Computed values

Within ωB97M-V//r²SCAN+rVV10, the reaction Zr* + N2H4(g) → Zr(N2H4)* at a top Zr atom (originally bonded to 6 F; already out on the surface, 6.4 Å from its lattice site) on ZrO2(-111) (monoclinic, fluorinated surface, 18.0 F/nm²) (1.33 nm² supercell with the surface rebuilt) (remark: not checked against measurements; a state may be metastable; includes a rearrangement of the surface; the surface has many rebuilt forms, and lower ones may exist; the surface is metastable, as it has a lower form) is found to have a ligand-uptake reaction energy of -1.49 eV.
Within HSE06, an O atom (bonded to 2 Si at 1.64 to 1.66 Å with an angle of 135°; 2.6 Å from the defect's centre; 1.7 Å into the amorphous SiO2 from the interface at the C face (000-1) of 4H-SiC) at an O vacancy (charge 0; 1.7 Å into the amorphous SiO2 from the interface at the C face (000-1) of 4H-SiC) in a stack of SiO2/4H-SiC stack with (0001) and (000-1) interfaces (model 3) (remark: one small model of the interface) is found to have a ground-state intrinsic atomic orbital (IAO) charge on the oxygen atom of -0.89 e.